Compound	Symmetry	System	experimental value	Functional	Remark	Result
Ag$_2$BiGaSe$_4$	I$\bar{4}$, tetragonal	-	-	r²SCAN	-	conduction-band effective mass 0.47 m₀
Rb$_2$Li$_4$PSb	Pmm2, orthorhombic	-	-	HSE06	-	mass density 2.764 g/cm^3; average distance from each atom to its closest neighbor 2.765 Å; unit-cell parameter a 4.543 Å; unit-cell parameter b 7.063 Å; c lattice constant 6.580 Å; mean first-shell distance at the Rb site 3.932 Å
Mg$_3$Mn$_3$Se$_4$Te$_2$	P3m1, trigonal	+3% biaxial strain in the (0001) plane	-	v2-sregTM	not the ground state	largest on-site spin moment 4.427 Bohr magnetons
Cs$_2$Mg$_2$PAs	P4mm, tetragonal	-	-	mBEEF	-	average volume per atom 31.0 Å³/atom
Ba$_2$AgP	R$\bar{3}$m, rhombohedral	-	-	HSE06	-	calculated bandgap energy 1.28 eV
Y$_2$ScInN$_4$	P4/mmm, tetragonal	-	-	HSEsol	-	calculated minimum direct band gap 0.785 eV
K$_2$WO$_2$F$_4$	C2/m, monoclinic	-	-	HSE06	-	calculated minimum direct band gap 4.274 eV
Cs$_2$GeS$_3$	C2/m, monoclinic	-	-	PBEsol	-	orientationally averaged effective hole mass (harmonic average) 1.718 m₀; Voigt–Reuss–Hill shear modulus 6.34 GPa; aggregate Young's modulus Y (VRH) 16.72 GPa; largest normal-mode wavenumber at the simulation cell's Brillouin-zone center 421.2 cm-1; ν$_H$ 0.319; longitudinal sound velocity v$_l$ (polycrystalline) 2.569 km/s
Ba$_4$P$_2$O	Cmce, orthorhombic	+1% biaxial strain in the (001) plane	-	r²SCAN+SOC	-	average volume per atom 32.2 Å³/atom
B2 NiAl	-	-	bulk modulus = 166 GPa	r²SCAN	-	incompressibility 178 GPa
Zn$_8$SeTe$_7$	P$\bar{4}$2m, tetragonal	-	-	PET-MAD-S 1.6 (machine-learned potential)	without LO-TO splitting	top zone-centre optical mode 203 cm-1
SbGaF6	R-3	-	-	PET-MAD-S 1.6+D3(BJ) (machine-learned potential)	-	lowest zone-center optical phonon frequency (negative if imaginary) 117.5 cm-1
InAl$_4$As$_4$Sb	Imm2, orthorhombic	-	-	PBEsol	-	average volume per atom 25.0 Å³/atom
TiSnO$_4$	I$\bar{4}$m2, tetragonal	-	-	PBEsol	-	transverse sound velocity v$_t$ of the polycrystalline aggregate 3.025 km/s; θ$_D$^el 435.9 K
CsZnTlF$_4$	I4mm, tetragonal	-	-	PBEsol	-	conduction-band effective mass 0.58 m₀
YHBrI	P6$_3$mc, hexagonal	+2% uniaxial strain along [0001]	-	r²SCAN+D3(BJ)	-	average volume per atom 24.8 Å³/atom
HfTi$_2$Mg	P4/mmm, tetragonal	-	-	PBEsol	-	mass density 6.682 g/cm^3; average distance from each atom to its closest neighbor 2.966 Å; unit-cell parameter a 4.217 Å; c lattice constant 4.173 Å; ⟨d⟩ from the Mg site to its 12 NNs 2.971 Å
LiIO3	P63	+1.6% biaxial strain in the (0001) plane	-	r²SCAN+SOC	-	calculated minimum direct band gap 4.381 eV
NbNiSn	F$\bar{4}$3m, cubic	-	-	LDA	-	average volume per atom 17.0 Å³/atom
Cu$_6$SnWSe$_4$S$_4$	Imm2, orthorhombic	-	-	DD-RSH-CAM	-	calculated bandgap energy 1.86 eV
MgV$_2$Te$_4$	C2/m, monoclinic	-	-	HSE06	-	largest on-site spin moment 2.253 Bohr magnetons
GaVO$_4$	Cmcm, orthorhombic	-	-	r²SCAN+D3(BJ)	-	static dielectric constant κ 10.2
Cs$_3$Ag$_2$Cl	P4/mmm, tetragonal	-	-	r²SCAN	-	E$_f$ -0.67 eV atom⁻¹
In$_2$Al$_2$P$_3$As	P$\bar{4}$m2, tetragonal	+3% uniaxial strain along [110], other dimensions held	-	HSE06	-	calculated minimum direct band gap 1.765 eV; strain energy 7.460 meV atom⁻¹; σ$_{uniaxial}$ (tensile > 0) 3.353 GPa